First-principles data

RbLiO (Pnma, orthorhombic) / HSE / calculated lowest direct bandgap: 3.88 eV
alpha-PbO2-type GeO₂ / HSE / calculated lowest direct bandgap: 3.98 eV / calculated fundamental gap including spin–orbit effects: 3.98 eV [measured: GeO2 (rutile, P42/mnm): band gap 4.68 eV]